When ZrPt3Si3Ge (Pm) (at 8 GPa) is calculated with LDA, the calculated band gap is 0.00 eV. Experiment gives O4TaY (phase not stated) an optical gap of 5.2 eV (luminescence excitation spectrum). When O₄TaY (P4̄m2) is calculated with GW (G₀W₀@PBE), the calculated band gap is 3.72 eV. When Si3Ge2Sn (P3m1) (-1% uniaxial strain along [1-100]) is calculated with GGA-PBEsol, the calculated band gap is 0.00 eV. When AgInPt₂ (P4/mmm) is calculated with r²SCAN, the calculated band gap is 0.00 eV. We ran HSE06@PBE on GeO₈Si₃ (R3̄) (biaxial ε∥ = +3%, (0001) plane) and found that its calculated band gap is 3.65 eV. As measured, unstrained GaP (zincblende, F-43m) has a band gap of 2.3 eV (300 K). When zinc-blende GaP (F-43m) (+1% uniaxial strain along [110]) is calculated with r²SCAN, the calculated band gap is 1.76 eV. As measured, ZnS0.5Te0.5 (alloy) has a band gap of 2.36 eV. We ran PBEsol0 on STeZn₂ (P3m1) and found that its calculated band gap is 1.55 eV. We ran GGA-PBEsol on O₈Pb₅Zn₃ (Imm2) and found that its calculated band gap is 1.59 eV.